First-principles data

| Compound | System | Functional | Remark | Shift of the electron barrier (doped less clean) [eV] |
|---|---|---|---|---|
| B substituting for Si at the NiSi(100)/Si(111) interface | 1.3×10¹⁴ per cm² | r²SCAN | a nearly equal site gives another shift; an idealized interface; this method failed its lab check | 0.08 |
| Ge in place of Ga at the interface of Pt(311) on GaN(10-10) | 2.02×10¹⁴ per cm² | r²SCAN | a lone dopant may differ; an idealized interface; this method failed its lab check on Si and Ge | -0.36 |
| In substituting for Si at the ZrSi₂(010)/Si(001) interface | 1.69×10¹⁴ per cm² | r²SCAN | an idealized interface; this method failed its lab check | 0.06 |
| Pd in place of W at the interface of WSi2(110) on Si(111) | 1.95×10¹⁴ per cm² | HSE06 | another sort of site lies lower; an idealized interface; the same calculation in r2SCAN failed its lab check | -0.01 |
| Ge substituting for Si at the Er₃Si₅(112̄1)/Si(001) interface | 1.69×10¹⁴ per cm² | HSE06 | a coarse k-mesh; an idealized interface; the same calculation in r2SCAN failed its lab check | 0.00 |
| O substituting for As at the TiN(001)/In₀.₅Ga₀.₅As(001) interface | 0.72×10¹⁴ per cm² | r²SCAN | the Fermi level reaches a band edge; an idealized interface; this method failed its lab check on Si and Ge | -0.10 |
| S in place of As at the interface of Pt(001) on GaAs(001) | 1.56×10¹⁴ per cm² | r²SCAN | an idealized interface; this method failed its lab check on Si and Ge | -0.20 |
| interfacial Al occupying an Ge-or-Si site in the C49-TiSi₂(010)/Si₀.₅Ge₀.₅(001) contact | 1.62×10¹⁴ per cm² | r²SCAN | a nearly equal site gives another shift; the Fermi level reaches a band edge; an idealized interface; this method failed its lab check | 0.22 |
| Al_Si at the B-type CoSi₂/Si(111) interface | 1.95×10¹⁴ per cm² | HSE06 | an idealized interface; the same calculation in r2SCAN failed its lab check | 0.02 |
| Sc in place of Ti at the interface of C49-TiSi2(021) on Si(110) | 1.19×10¹⁴ per cm² | r²SCAN | an idealized interface; this method failed its lab check | 0.00 |
| Al(001)/Si(001) interface with Se on the Si site | 0.42×10¹⁴ per cm² | r²SCAN | an idealized interface; this method failed its lab check | -0.07 |
| H as an interstitial at the interface of NiSi(001) on Si(001) | 0.56×10¹⁴ per cm² | r²SCAN | an idealized interface; this method failed its lab check | -0.01 |